Computed values

Task: estimate the r²SCAN result for CaPt5B2 (Immm, #71).
Answer: width of hyperbolic range 0.00 eV and mean interband ε2 from 800 to 2500 nm 26

Task: estimate the r2SCAN+rVV10 result for FrRbO2 (C2/c, #15).
Answer: field gradient Vzz (O) 29.2 ×10²¹ V/m², field gradient's asymmetry (O) 0.04, quadrupole coupling size (O) 18.1 MHz and highest NQR line (O) 5.42 MHz

Q: What does r2SCAN+U give for bismuth nickel manganese oxide (C2/c, #15)?
A: The mean Bader charge (Bi) is 1.96 e, the mean Bader charge (Ni) is 1.36 e, the mean Bader charge (Mn) is 1.99 e and the mean Bader charge (O) is -1.21 e.

Task: estimate the r²SCAN result for V2Fe3Zn2 (Cmmm, #65).
Answer: largest spin moment within a sphere 2.46 μB

Q: What does HSE give for CuCoS2 (R-3m, #166)?
A: The calculated least direct gap is 2.53 eV and the calculated band gap with spin-orbit coupling is 1.27 eV.

Task: estimate the r2SCAN+U shifted to the HSE06 gap result for CrPaTiO6 (P-31c, #163).
Answer: refractive index at 589 nm (across c) 2.44 and refractive index at 589 nm (along c) 2.22

Task: estimate the r²SCAN result for Cs2RbSn2F7 (C2/m).
Answer: calculated band gap 3.67 eV

Task: estimate the r²SCAN result for CePd2Zn3 (P6/mmm, #191).
Answer: formation energy -0.61 eV/atom

Q: What does r2SCAN+rVV10 shifted to the HSE06 gap give for Y6PdBr10 (P-1)?
A: The calculated onset above band gap is 0.15 eV, the onset of direct absorption at 10 per μm is 1.10 eV, the direct absorption at 589 nm is 9.3 per μm and the efficiency of an ideal solar cell 0.5 μm thick by direct absorption is 20.7 %.

Task: estimate the r2SCAN shifted to the HSE06 gap result for LuSc(BO3)2 (R-3, #148).
Answer: refractive index at 589 nm (across c) 1.83 and refractive index at 589 nm (along c) 1.77

Task: estimate the r2SCAN+U result for Rb5Pu2F12 (C2/m, #12).
Answer: mean Bader charge (Rb) 0.91 e, mean Bader charge (Pu) 2.58 e and mean Bader charge (F) -0.81 e

Q: What does r2SCAN+rVV10 give for C20H31N8O11V3Zn2 (P1, #1)?
A: The hole mass (at 10° from [10−1]) is 4.7 m_e and the hole mass (along [101]) is 23 m_e.

Task: estimate the r2SCAN+rVV10 result for Tc(SO4)2 (C2/c, #15).
Answer: field gradient Vzz (Tc) 4.46 ×10²¹ V/m², field gradient's asymmetry (Tc) 0.25, quadrupole coupling size (Tc) 13.9 MHz, highest NQR line (Tc) 2.31 MHz, field gradient Vzz (S) -5.30 ×10²¹ V/m² and field gradient's asymmetry (S) 0.14

Q: What does r²SCAN give for ScNbC (Pmmn)?
A: The formation energy is -0.61 eV/atom.

Task: estimate the r²SCAN result for Pd16Se7 (I-43m, #217) (remark: metallic, and in good metals electrons carry most of the heat).
Answer: bulk over shear modulus 4.52, longitudinal sound speed 4.18 km/s, transverse sound speed 1.73 km/s, mean sound speed 1.95 km/s, Debye temperature 225 K and minimum lattice thermal conductivity 0.64 W/(m K)

Q: What does r²SCAN give for Pd7SbTe2 (I4/mmm)?
A: The states at Fermi level with spin-orbit coupling is 0.50 per eV per atom.